Computed values

amorphous Si3N4 with 4.3 F and 4.3 NH per nm², band of the antisymmetric Si-N stretch of NH bonded to two Si (mixed with the bend of NH bonded to two Si; one mode per cell), 1.2 nm² surface cell | r²SCAN+rVV10 (remark: one small patch, and a learned potential made the glass) | mean bond length ⟨r⟩ of the stretching bonds 1.686 angstrom | Cartesian harmonic force constant k coupling the two atoms along their bond 23.4 eV/Å² | relative contribution of the named vibration to the band 58 %
polar Pca2_1 HfO2(001) slab between the (0001) faces of two ruthenium electrodes shorted together, 8 cation planes thick, hcp Ru strained to fit the film, abrupt single-domain model, polarization counted from cubic fluorite, at the interface that the polarization points away from | r²SCAN+rVV10 (remark: not checked against measurements; the electrode is strained by up to 6.4%) | height of the first electrode layer above the film's outermost cations 3.03 angstrom | corrugation of the electrode plane nearest the film 0.16 angstrom | Bader charge per unit area of the electrode half nearer the interface 1.95 e/nm² | mean Bader charge q_Bader of the film's outermost O -1.20 e | maximum O–cation rumpling at the film's termination (positive for O outward) 1.31 angstrom
gas-phase oxidative addition RhCp + CH3OH → RhH(CH3O)Cp | ωB97X-D3(BJ) | partial charge on the product's rhodium atom (Hirshfeld scheme) 0.33 e
first transition state in the aqueous oxidation of the Si-H bond of Si(GeH3)3-H (a cluster model of SiGe) by H2O2, 3 further explicit waters, etchant at 1 mol/L, multistep oxidation; at this point: Si-O forms and 2 H transfers | B3LYP-D4/C-PCM | distance between the central Si and the leaving H 1.494 angstrom | imaginary frequency (absolute value) 450 cm-1 | Si-O distance (forming bond) 1.979 angstrom | angle between the forming bond and the leaving-group bond 86 degrees
adsorbed CH3CN on N/Ti-terminated TiN(100) | rev-vdW-DF2 (remark: this method missed its lab check on binding energies) | Gibbs adsorption energy within the harmonic approximation at 200 °C and 10 Pa 0.43 eV | Gibbs adsorption energy within the harmonic approximation at 300 °C and 10 Pa 0.64 eV | Gibbs adsorption energy within the harmonic approximation at 400 °C and 10 Pa 0.86 eV
CH3 on Ir(211), supercell area of 1.09 nm² | r²SCAN+rVV10//rev-vdW-DF2 | mean adsorption energy (per adsorbate, negative for favorable adsorption) at a surface density of 0.9 nm⁻² -2.73 eV | mean adsorption energy (per adsorbate, negative for favorable adsorption) at a surface density of 3.7 nm⁻² -2.58 eV | mean adsorption energy (per adsorbate, negative for favorable adsorption) at a surface density of 5.5 nm⁻² -2.39 eV | mean adsorption energy (per adsorbate, negative for favorable adsorption) at a surface density of 6.4 nm⁻² -2.34 eV | mean adsorption energy (per adsorbate, negative for favorable adsorption) at a surface density of 8.2 nm⁻² -2.22 eV | mean adsorption energy (per adsorbate, negative for favorable adsorption) at a surface density of 9.1 nm⁻² -2.13 eV
Ag (Fm-3m), Mg on Ag's site | DFT (PBEsol) (remark: this method missed its lab check) | change in defect formation energy at -1.5% volumetric strain under hydrostatic deformation 13 meV | change in defect formation energy at +1.5% volumetric strain under hydrostatic deformation -14 meV | ΔEf at -2% biaxial strain in the (111) plane 9 meV | ΔEf at +2% biaxial strain in the (111) plane -27 meV | change in defect formation energy at -1% strain under uniaxial stress along [100] 1 meV | change in defect formation energy at +1% strain under uniaxial stress along [100] -2 meV
unsupported (101) nanosheet comprising 3 cationic layers of m-HfO2 (P21/c), clean surface | HSE06 on r²SCAN+rVV10 geometries (remark: not checked against measurements; the film left that phase as it relaxed, and what it became depends on the search; the k-mesh can miss a band edge) | ionization energy averaged over both surfaces 8.53 eV | EA (average of both surfaces) 3.02 eV | calculated band gap (counting any surface states) 5.52 eV
reaction Ru(C2H5)Cp(CO)2* → RuCp(CO)2* + C2H5* on Ru(0001) precovered with 1.3 (Cp) per nm², supercell area of 1.59 nm² | harmonic transition-state theory on optB88-vdW//rev-vdW-DF2 (remark: the same calculation in rev-vdW-DF2 missed its lab check on clean surfaces' barriers; may be too fast, as any rise to the separated fragments isn't counted) | log10 of the rate constant of the forward reaction in s⁻¹ at 200 °C 8.2 | log10 of the rate constant of the forward reaction in s⁻¹ at 300 °C 8.9 | log10 of the rate constant of the forward reaction in s⁻¹ at 400 °C 9.5 | decadic logarithm of the reactive sticking coefficient at 300 °C in the absence of blocking by the layer 0.0
tungsten disilicide (WSi2) (I4/mmm, No. 139), boron interstitial defect, lowest-energy site, B coordinated by 4 Si and 4 W, B from B2H6 with H2 as by-product | PBEsol on rescaled r²SCAN geometries (remark: not checked against measurements) | dissolution energy neglecting zero-point vibrations 2.82 eV | dissolution energy with r2SCAN zero-point correction 2.50 eV
the gas-phase reaction HfCp2Cl2 + SiH3OH → Hf(OSiH3)Cp2Cl + HCl, second reactant: a molecular model of a lone silanol, in its smallest model; surface modeled: silica | PBE0-D3(BJ)//ωB97X-D3(BJ) (remark: not checked against measurements) | ΔrH(298 K) 17.3 kJ/mol
aqueous conversion of [NbO(C6H5O2)(OH)2(H2O)] (distorted octahedral, singlet, ligand bound by 1 phenolic O and 1 phenolic OH, protonated at coordinated phenolic O) to [NbO(C6H5O2)(OH)2(H2O)2] (octahedral, singlet, ligand bound by 1 phenolic O, protonated at phenolic O), balanced by liquid water; ligand, in any protonation state: catecholate | LC-ωPBE-D3(BJ)/SMD//B3LYP-D4 with no outer waters (remark: not checked against measurements) | standard-state Gibbs free energy change (25 °C) 12.2 kJ/mol